Computed values

| compound | space group | case | method | remark | λ | electron MFP at 300 K [nm] |
|---|---|---|---|---|---|---|
| B19 CdAu | - | at the lattice parameters of ZrAu | DFT-PBEsol | - | 0.508 | 11.52 |
| C3 Ti1 Zr2 | Immm, no. 71 | - | DFT-PBEsol | - | 0.210 | 16.85 |
| Au1 Ba2 In3 | Cm, no. 8 | - | DFT-PBEsol | - | 0.820 | 2.361 |
| Ag2 Sn1 | Cmcm, no. 63 | - | DFT-PBEsol | doubtful: it relaxed to a cell whose proportions differ from the given one's by over 8% | 0.587 | 8.249 |
| C1 N2 Ta2 V4 | C2, no. 5 | - | DFT-r2SCAN | - | 0.361 | 4.836 |
| TaNb2W3 | Amm2 | - | DFT-r2SCAN | - | 0.339 | 11.38 |
| C1 N2 Nb3 | Amm2, no. 38 | - | DFT-r2SCAN | - | 0.339 | 8.348 |
| delafossite PdCoO2 | - | sheared by +2.4% between the [11-20] and [0001] axes | DFT-r2SCAN | - | 0.061 | 49.03 |
| Ba1 Ga1 Zn1 | Imm2, no. 44 | - | DFT-r2SCAN | - | 0.583 | 4.476 |
| HfIr7 | Fm-3m | - | DFT-r2SCAN | - | 0.425 | 7.924 |
| Lu3 Mg1 O1 | Pmmm, no. 47 | - | DFT-r2SCAN | - | 0.415 | 5.120 |
| Rh7 V1 | Fm-3m, no. 225 | - | DFT-r2SCAN | - | 0.485 | 5.822 |
| Ca2 Pd1 Sn3 | Cm, no. 8 | - | DFT-r2SCAN | - | 0.433 | 5.935 |
| Mo2 P4 Ta1 W1 | Amm2, no. 38 | - | DFT-r2SCAN | - | 0.255 | 8.956 |
| N4 Nb2 Ti1 Zr1 | Pmm2, no. 25 | - | DFT-r2SCAN | - | 0.424 | 5.646 |
| Cu1 Ru4 Ti3 | Pmmm, no. 47 | - | DFT-r2SCAN | - | 0.395 | 6.538 |